First-principles data

When a neutral Ga atom on Si's site in H-covered 3C-SiC(001)-2×1 (1.52 nm² cell) is calculated with r²SCAN+rVV10 (remark: a carrier lies partly on the slab's underside), the average gallium–host bond length in the first atomic layer of the surface is 2.23 Å, the mean Ga–host bond distance at a third-layer site between the dimer rows is 2.00 Å, the mean Ga–host bond length at a layer-3 site under a dimer row is 2.48 Å, the d̄(Ga–host), ninth layer is 2.00 Å and the mean Ga–host bond length at a top-layer site stripped of its H is 2.40 Å.